DFT results

Within DFT (r2SCAN), an O interstitial located at the Sigma 5 (310)[001] symmetric tilt boundary in fluorite CoSi2 (1 solute atom per 0.89 nm²) (remark: not checked against measurements) is found to have a segregation energy from an interstitial site in bulk CoSi2 (negative if bound) (most stable site) of -1.50 eV.
interstitial F at the coincidence interface of Si-terminated CoSi2(111) with β-Si3N4(0001) (A = 0.49 nm² per solute, coincidence lattice of 4:1 surface meshes, azimuthal rotation 0°, Si3N4 strained by -1.2% and -1.2%) was studied in RPBE (remark: not checked against measurements; an idealized interface, with no sites tried inside the Si3N4), where its segregation energy from an interstitial site in bulk CoSi2 (negative if bound) (most stable site) equals -2.58 eV.